| crystal | space group | case | method | remark | result |
|---|---|---|---|---|---|
| cubic In1 Pd3 | Pm-3m | +1.6% strain along the [110] axis, no transverse cell relaxation | WC | without LO-TO splitting | top zone-centre optical mode 196 cm⁻¹ |
| orthorhombic Cd1 Mg2 S4 Zn1 | Amm2 | - | r2SCAN | - | hole effective mass mh* harmonically averaged over directions 0.637 m_e |